Q: What does r2SCAN+rVV10 give for monoclinic (P21/c) HfO2 with Gd on 12.5% of the cation sites and compensating vacancies on 3.12% of the O sites (clamped to the polar phase's (001) plane at +2% biaxial strain, in its own lowest orientation, one quasi-random Hf28Gd4O62 cell)?
A: The volume per cation site is 35.26 Å³ and the mean in-plane stress (positive if tensile) is 0.2 GPa.

Q: What does r2SCAN+rVV10 give for tetragonal (P42/nmc) ZrO2 with Y on 12.5% of the cation sites and compensating vacancies on 3.12% of the O sites, with the dopants clustered on neighbouring sites (stress-free, Zr28Y4O62 cell)?
A: The volume per cation site is 33.87 Å³.

Task: estimate the r2SCAN+rVV10 result for wurtzite-type Al0.75Sc0.25N with yttrium substituted on 16.7% of the cation sites (stress-free, Al28Sc12Y8N48 SQS supercell, one configuration).
Answer: volume per cation site 24.60 Å³, c/a ratio 1.509 and mean internal parameter u 0.4000

Task: estimate the r2SCAN+rVV10 result for polar orthorhombic (Pca21) ZrO2 with Ge on 12.5% of the cation sites, with the dopants filling adjacent cation planes in turn, normal to the polar phase's a axis (stress-free, Zr28Ge4O64 cell, uniform polarization reversal with the polar and spacer layers swapping roles).
Answer: volume per cation site (at the transition state) 33.44 Å³ and computed band gap (at the transition state) 3.99 eV

Task: estimate the r2SCAN+rVV10 result for (Y, Nb)-codoped t-ZrO2 (P42/nmc) with dopants on 6.25% and 6.25% of cation sites, respectively (stress-free, Zr28Y2Nb2O64 SQS supercell, one configuration).
Answer: volume per cation site 33.77 Å³

Q: What does r2SCAN+rVV10 give for polar orthorhombic (Pca21) HfO2 with Pb on 3.12% of the cation sites and compensating vacancies on 1.56% of the O sites (no applied stress, one quasirandom Hf31PbO63 supercell, lowest-energy route found for polarity inversion of 32 f.u., path unconstrained)?
A: The volume per cation site (at the transition state) is 33.04 Å³ and the computed band gap (at the transition state) is 3.54 eV.

Q: What does r2SCAN+rVV10 give for h-BN-like Al0.67Sc0.33N with 16.7% La substitution on the cation sublattice, layers constrained to be planar (wz (0001) in-plane lattice, ε_∥ = +1%, 1 SQS, Al24Sc16La8N48)?
A: The volume per cation site is 24.59 Å³, the c/a ratio is 1.382 and the mean in-plane stress (positive if tensile) is -10.3 GPa.

Task: estimate the r2SCAN+rVV10 result for w-ZnO with 2.08% Se on the anion sublattice (Zn48O47Se cell at its equilibrium lattice parameters).
Answer: volume per cation site 23.73 Å³, c/a ratio 1.612 and mean internal parameter u 0.3795

Q: What does r2SCAN+rVV10 give for (Al, Ga)-codoped ZrO2 in the antipolar Pbca structure (6.25% and 6.25% cation substitution, respectively, with compensating vacancies at 3.12% of O sites) (stress-free, Zr28Al2Ga2O62 SQS supercell, one configuration)?
A: The volume per cation site is 33.03 Å³.

Q: What does r2SCAN+rVV10 give for tetragonal (P42/nmc) Hf0.5Zr0.5O2 with Al on 6.25% of the cation sites and compensating vacancies on 1.56% of the O sites (stress-free, one quasi-random Hf15Zr15Al2O63 cell)?
A: The volume per cation site is 33.06 Å³.

Task: estimate the r2SCAN+rVV10 result for t-ZrO2 (P42/nmc) (pinned to the (111) surface mesh of the polar phase at +3% biaxial strain, own lowest-energy film orientation) (remark: the tetragonal cell is distorted, and is tetragonal only on average; the atoms moved further after the cell was relaxed, which leaves some stress).
Answer: volume per cation site 34.64 Å³ and mean in-plane stress (positive if tensile) 2.8 GPa

Q: What does r2SCAN+rVV10 give for zb-AlN:Zn,Ta with Zn on 16.7% and Ta on 8.33% of cation sites (stress-free, Al36Zn8Ta4N48 SQS supercell, one configuration)?
A: The volume per cation site is 21.91 Å³.